Calculated properties

When gaseous Nb(O)Me (name: methyloxoniobium) is calculated with binary-encounter-Bethe (BEB) theory on G0W0 levels//ωB97X-D3(BJ) (remark: not checked against measurements), the peak electron-impact total ionization cross section (TICS) is 11.0 Å² and the electron ionization (EI) cross-section peak energy is 70 eV.

When gaseous B(NMe3) (name: (trimethylamine)boron) is calculated with binary-encounter-Bethe (BEB) theory on Hartree-Fock orbitals with an ωB97M-V threshold (remark: this method missed its lab check), the peak electron-impact total ionization cross section (TICS) is 13.4 Å².

When gaseous Sb(SH)2 (name: bis(sulfanyl)antimony) is calculated with binary-encounter-Bethe (BEB) theory on G0W0 levels//ωB97X-D3(BJ) (remark: this method missed its lab check), the peak electron-impact total ionization cross section (TICS) is 14.0 Å².

We ran binary-encounter-Bethe (BEB) theory on Hartree-Fock orbitals with an ωB97M-V threshold on gaseous InMe2(SMe) (name: (methanethiolato)dimethylindium) (remark: this method missed its lab check) and found that its peak electron-impact total ionization cross section (TICS) is 16.9 Å².

When gaseous VH(NHMe)3 (name: hydridotris(methylamido)vanadium) is calculated with binary-encounter-Bethe (BEB) theory on G0W0 levels//ωB97X-D3(BJ) (remark: not checked against measurements), the peak electron-impact total ionization cross section (TICS) is 22.5 Å² and the electron ionization (EI) cross-section peak energy is 75 eV.

We ran binary-encounter-Bethe (BEB) theory on G0W0 levels//ωB97X-D3(BJ) on gaseous Ti(NEtMe) (name: (ethylmethylamido)titanium) (remark: not checked against measurements; a ground state's spin is unsure) and found that its peak electron-impact total ionization cross section (TICS) is 17.4 Å² and its electron ionization (EI) cross-section peak energy is 68 eV.

We ran binary-encounter-Bethe (BEB) theory on Hartree-Fock orbitals with an ωB97M-V threshold on gaseous Si(OMe)3(Me-amd) (name: (N,N'-dimethylacetamidinato)trimethoxysilane) (remark: this method missed its lab check) and found that its peak electron-impact total ionization cross section (TICS) is 28.8 Å².

When gaseous Te(vinyl)Cl (name: chloro(vinyl)tellurium) is calculated with binary-encounter-Bethe (BEB) theory on G0W0 levels//ωB97X-D3(BJ) (remark: this method missed its lab check), the peak electron-impact total ionization cross section (TICS) is 14.1 Å².

When gaseous Ir(O2CH)2 (name: bis(formato)iridium) is calculated with binary-encounter-Bethe (BEB) theory on G0W0 levels//ωB97X-D3(BJ) (remark: not checked against measurements), the peak electron-impact total ionization cross section (TICS) is 16.9 Å² and the electron ionization (EI) cross-section peak energy is 86 eV.

We ran binary-encounter-Bethe (BEB) theory on G0W0 levels//ωB97X-D3(BJ) on gaseous Rh(O2CH)2 (name: bis(formato)rhodium) (remark: not checked against measurements) and found that its peak electron-impact total ionization cross section (TICS) is 16.1 Å² and its electron ionization (EI) cross-section peak energy is 90 eV.

When gaseous GeCl2(OiPr) (name: dichloro(isopropoxo)germanium) is calculated with binary-encounter-Bethe (BEB) theory on Hartree-Fock orbitals with an ωB97M-V threshold (remark: this method missed its lab check), the peak electron-impact total ionization cross section (TICS) is 17.7 Å².

We ran binary-encounter-Bethe (BEB) theory on G0W0 levels//ωB97X-D3(BJ) on gaseous In(OiPr)3 (name: triisopropoxoindium) (remark: this method missed its lab check) and found that its peak electron-impact total ionization cross section (TICS) is 36.1 Å².